InAlN<sub>2</sub> (space group #31), neutral N<sub>i</sub> center, 32-atom cell, from the pure elements by r2SCAN+D4 => ΔE<sub>f</sub> 4.05 eV
RuPt (space group #129), neutral V<sub>Pt</sub> center, 36-atom cell, Ru-rich by r2SCAN (remark: doubtful) => ΔE<sub>f</sub> 1.51 eV
Fe<sub>2</sub>Ni<sub>7</sub> (space group #162), neutral V<sub>Ni</sub> center (next to 6 Fe and 6 Ni), 27-atom cell, Ni-rich by HSE06 (remark: doubtful: it includes the strain energy of another functional's geometry) => ΔE<sub>f</sub> 1.36 eV
HfTiW<sub>14</sub> (space group #65), neutral V<sub>W</sub> center (site 4 of 6), 32-atom cell, from the pure elements by r2SCAN => ΔE<sub>f</sub> 4.09 eV
SrY3Zn4 (space group P4/mmm), neutral Zn-on-Sr antisite, 32-atom cell, from the pure elements by HSE06 (remark: doubtful: it includes the strain energy of another functional's geometry) => ΔE<sub>f</sub> 0.43 eV
GaBAs<sub>2</sub> (space group #42), neutral Ga<sub>B</sub> center (site 1 of 2), 32-atom cell, from the pure elements by PBEsol => ΔE<sub>f</sub> -0.48 eV
Ti<sub>4</sub>CrN<sub>5</sub> (space group #166), neutral V<sub>Cr</sub> center, 40-atom cell, from the pure elements by r2SCAN (remark: doubtful: it includes the strain energy of another functional's geometry) => ΔE<sub>f</sub> 1.13 eV
HfTi5C3N3 (space group P4mm), neutral Hf vacancy, 48-atom cell, from the pure elements by MACE-MPA-0 (machine-learned potential) => ΔE<sub>f</sub> 6.14 eV
Pu2O2S (space group P-3m1), neutral Pu vacancy, 30-atom cell, from the pure elements by PBEsol (remark: doubtful) => ΔE<sub>f</sub> 4.64 eV
K3SiTe3 (space group C2/m), neutral Te vacancy (7-fold site), 28-atom cell, from the pure elements by PET-OMat-S (machine-learned potential) => ΔE<sub>f</sub> 1.84 eV
Cr3GaHfSe8 (space group R3m), neutral H interstitial, 26-atom cell, from the pure elements by PET-OMat-S (machine-learned potential) => ΔE<sub>f</sub> 0.66 eV
CaP<sub>2</sub>N<sub>4</sub> (space group #9), neutral V<sub>Ca</sub> center, 28-atom cell, from the pure elements by PET-OMat-S (machine-learned potential) => ΔE<sub>f</sub> 6.82 eV
SrCuGe (space group P4/nmm), neutral Ge interstitial, 24-atom cell, from the pure elements by PBEsol => ΔE<sub>f</sub> 1.32 eV
V<sub>4</sub>CrCo (space group #123), neutral Co<sub>Cr</sub> center, 24-atom cell, from the pure elements by PBEsol => ΔE<sub>f</sub> -0.10 eV
InGa<sub>6</sub>P<sub>7</sub> (space group #146), neutral V<sub>P</sub> center (site 3 of 3), 28-atom cell, from the pure elements by r2SCAN => ΔE<sub>f</sub> 3.53 eV
Cd<sub>7</sub>ZnSeTe<sub>7</sub> (space group #160), neutral V<sub>Cd</sub> center (site 3 of 7), 48-atom cell, from the pure elements by rev-vdW-DF2 (remark: doubtful: it includes the strain energy of another functional's geometry) => ΔE<sub>f</sub> 1.97 eV
Ta<sub>3</sub>Ir<sub>5</sub> (space group #65), neutral Ir<sub>Ta</sub> center (next to 10 Ir and 2 Ta), 32-atom cell, Ir-rich by r2SCAN => ΔE<sub>f</sub> -0.66 eV
Pt6AgIn (space group P4/mmm), neutral Pt-on-In antisite, 32-atom cell, from the pure elements by r2SCAN+SOC => ΔE<sub>f</sub> 1.50 eV
D019 Mg<sub>3</sub>Y, neutral V<sub>Mg</sub> center, 24-atom cell, Mg-rich by PBEsol => ΔE<sub>f</sub> 1.45 eV
ScAl<sub>4</sub>N<sub>5</sub> (space group #8), neutral V<sub>Al</sub> center (site 1 of 4), 50-atom cell, from the pure elements by PBEsol => ΔE<sub>f</sub> 9.37 eV
SrPb<sub>3</sub>Te<sub>4</sub> (space group #65), neutral V<sub>Sr</sub> center, 32-atom cell, from the pure elements by r2SCAN => ΔE<sub>f</sub> 5.61 eV
Ca<sub>2</sub>MgPt<sub>4</sub>Ge<sub>3</sub> (space group #21), neutral V<sub>Pt</sub> center (site 2 of 3), 30-atom cell, from the pure elements by HSE06 (remark: doubtful: it includes the strain energy of another functional's geometry) => ΔE<sub>f</sub> 1.50 eV
Cd<sub>8</sub>S<sub>5</sub>SeTe<sub>2</sub> (space group #25), neutral V<sub>Te</sub> center, 32-atom cell, from the pure elements by MACE-MPA-0 (machine-learned potential) => ΔE<sub>f</sub> 2.34 eV
ZrTiMoIr (space group #216), neutral H<sub>i</sub> center, 32-atom cell, from the pure elements by r2SCAN => ΔE<sub>f</sub> -0.12 eV
InCrGaF<sub>6</sub> (space group #5), neutral F<sub>i</sub> center, 27-atom cell, from the pure elements by PBEsol => ΔE<sub>f</sub> -3.52 eV
In<sub>5</sub>Al<sub>3</sub>P<sub>3</sub>As<sub>5</sub> (space group #6), neutral As<sub>P</sub> center (next to 4 In), 32-atom cell, from the pure elements by r2SCAN => ΔE<sub>f</sub> 0.08 eV
PdSn2 (space group Fm-3m), neutral Sn vacancy, 24-atom cell, Pd-rich by MACE-MPA-0 (machine-learned potential) => ΔE<sub>f</sub> 0.39 eV
In2GaTeSe2, neutral Ga vacancy (next to 1 In, 2 Se and 1 Te) in a sheet, 36-atom cell, from the pure elements by MACE-MPA-0 (machine-learned potential) => ΔE<sub>f</sub> 1.67 eV
Cs<sub>2</sub>SnCl<sub>6</sub> (space group #164), neutral Sn<sub>i</sub> center, 27-atom cell, from the pure elements by r2SCAN+D3(BJ) (remark: doubtful: it includes the strain energy of another functional's geometry) => ΔE<sub>f</sub> -0.06 eV
Y<sub>5</sub>Ga<sub>2</sub>Sn (space group #69), neutral V<sub>Y</sub> center (14-fold site), 32-atom cell, from the pure elements by PBEsol (remark: doubtful: it relaxed to a cell whose proportions differ from the given one's by over 8%) => ΔE<sub>f</sub> 1.64 eV
YNb<sub>2</sub>Fe<sub>2</sub> (space group #139), neutral V<sub>Fe</sub> center, 25-atom cell, from the pure elements by HSE06 (remark: doubtful: it includes the strain energy of another functional's geometry) => ΔE<sub>f</sub> -3.32 eV
Ag4Cu (space group I4/mmm), neutral Ag vacancy (next to 8 Ag and 4 Cu), 25-atom cell, Cu-rich by HSE06 (remark: doubtful: it includes the strain energy of another functional's geometry) => ΔE<sub>f</sub> 0.96 eV